Q: What does HSE06 hybrid DFT give for CuAlF₅ (space group #71) (remark: without LO-TO splitting)?
A: The maximum zone-center phonon frequency (no LO-TO splitting) is 699 cm^-1.

Task: estimate the PBEsol+D3(BJ) result for Sr2IrH5 (space group I4mm) (+2.4% uniaxial strain along [001]) (remark: without LO-TO splitting).
Answer: maximum zone-center phonon frequency (no LO-TO splitting) 1957 cm^-1

Q: What does SevenNet-l3i5 (machine-learned potential) give for SrCdO₂ (space group #166) (remark: without LO-TO splitting)?
A: The maximum zone-center phonon frequency (no LO-TO splitting) is 411 cm^-1.

Task: estimate the MACE-MPA-0 (machine-learned potential) result for YAlP₂ (space group #156) (remark: without LO-TO splitting).
Answer: maximum zone-center phonon frequency (no LO-TO splitting) 365 cm^-1

Task: estimate the r2SCAN meta-GGA result for CaRuCu₂ (space group #160) (remark: without LO-TO splitting).
Answer: maximum zone-center phonon frequency (no LO-TO splitting) 261 cm^-1

Task: estimate the PET-OMat-S (machine-learned potential) result for CsPbI3 (space group Cmcm) (remark: without LO-TO splitting).
Answer: maximum zone-center phonon frequency (no LO-TO splitting) 100 cm^-1

Q: What does HSE06 hybrid DFT give for Pb₃GeO₄ (space group #107) (remark: without LO-TO splitting)?
A: The maximum zone-center phonon frequency (no LO-TO splitting) is 528 cm^-1.

Task: estimate the r2SCAN meta-GGA result for CsLaLuF7 (space group Amm2) (remark: without LO-TO splitting).
Answer: maximum zone-center phonon frequency (no LO-TO splitting) 485 cm^-1

Task: estimate the HSE06 hybrid DFT result for Ni₅Sn (space group #155) (remark: without LO-TO splitting).
Answer: maximum zone-center phonon frequency (no LO-TO splitting) 268 cm^-1

Task: estimate the PET-OMAD-S (machine-learned potential) result for NbRuRhPt (space group #47) (remark: without LO-TO splitting).
Answer: maximum zone-center phonon frequency (no LO-TO splitting) 205 cm^-1

Task: estimate the DFT-LDA result for BaMgTe2 (space group R-3m) (remark: without LO-TO splitting).
Answer: maximum zone-center phonon frequency (no LO-TO splitting) 212 cm^-1

Task: estimate the HSE06 hybrid DFT result for WAlO₄ (space group #12) ((001) in-plane biaxial strain of -2%) (remark: without LO-TO splitting).
Answer: maximum zone-center phonon frequency (no LO-TO splitting) 927 cm^-1